{"formula": "Cd2Zn2SSe3", "sg": "P3m1, no. 156", "case": "neutral V(Zn) center (next to 4 Se), 32-site supercell, all Δμ = 0 relative to the elemental phases", "xc": "HSE", "remark": "doubtful: it includes the strain energy of another functional's geometry", "formation energy [eV]": 4.54}
{"formula": "CoPdAu2In", "sg": "P3m1, no. 156", "xc": "HSE", "density of states within about 0.4 eV of the Fermi energy [states/eV per atom]": 0.372, "largest single-site spin moment (m_max) [Bohr magnetons]": 2.155}